Calculated properties

With ωB97M-V//PBE0-D3(BJ), we obtain for the gas-phase reaction AlMe2(StBu) → AlMe2(SH) + Me2C=CH2 (remark: not checked against measurements) a Gibbs energy change on reaction at 298 K and 1 bar of 6 kJ/mol.